First-principles data

La3Rh4Ge4 (space group Immm) (r2SCAN structure, axes a < b < c) was studied in DFT-r2SCAN, where its mean Fermi velocity equals 3.81 ×10⁵ m/s.